When a neutral vacant Se site (site 1 of 2) in rhombohedral Cd₅S₃Se₂ in R3m (30-atom cell) is calculated with HSE06@PBE, the calculated maximum bandgap in the neighbourhood of the Fermi energy is 1.776 eV and the calculated HOMO-LUMO energy gap ΔEHL is 1.776 eV.
When cubic LaCeMg₂(110) in Fm3̄m (5.4 Å film) is calculated with WC (remark: doubtful: it includes the strain energy of another functional's geometry), the surface formation energy is 0.8 J/m2.
When a 2D sheet of monoclinic GaInSe₂ in Cm (3 layers) is calculated with r2SCAN+rVV10, the cleaving energy is 0.4 J/m2.
We ran GGA-PBE on SiGeCOS in Cc and found that its mass per unit volume is 3.079 g/cm3, its ⟨dNN⟩ is 1.828 angstrom, its lattice parameter a is 9.611 angstrom, its lattice constant b is 6.376 angstrom, its lattice parameter c is 5.666 angstrom and its lattice angle β of the conventional cell is 92.45 deg.